Simulation summary

crystal	functional	BE [eV]	program/erase window [V]	log₁₀(retention time/s)	common logarithm of the time to erase in seconds
threefold-coordinated oxygen vacancy adjacent to Si in 4.8 nm HfO2 on 3 nm SiO2	VASP (HSE06 single points, Freysoldt)	0.929	4.70	5.66	-0.694